DFT results

According to r2SCAN meta-GGA, Ca5YZn6 (space group Cmmm) has a shear elastic modulus of 28.0 GPa, a modulus of elasticity in tension of 68.2 GPa, a transverse contraction ratio of 0.22, a ρ of 3.93 g cm⁻³, a bulk modulus of 40.6 GPa and a universal anisotropic index of 0.56.